First-principles data

* tetragonal Ni2MnAl intermetallic (#123): r2SCAN (remark: doubtful: it includes the strain energy of another functional's geometry) mixing energy relative to NiAl and NiMn in the Pm-3m structure 10.36 meV per atom